Simulation summary

Task: estimate the DFT (PBEsol) result for the Al_Ge defect (4-fold site) in trigonal Ge2Si3C3Sn2 [P3m1] (25% Al).
Answer: density of states within about 0.4 eV of the Fermi energy 0.121 states/eV per atom

Q: What does SevenNet-l3i5 (machine-learned potential) give for rhombohedral FePdSi4 [R-3m] (remark: without LO-TO splitting)?
A: The highest Γ-point phonon frequency is 408 cm-1.

Q: What does PET-OMat-S (machine-learned potential) give for monoclinic Mg3Zn2CdTe6 [Cm]?
A: The S-wave velocity of the polycrystalline material is 1.805 km/s and the elastic Debye temperature θD is 187.4 K.

Task: estimate the DFT (PBE) result for C14 Mg2Y (10-10) (5.2 Å film).
Answer: electron work function 3.30 eV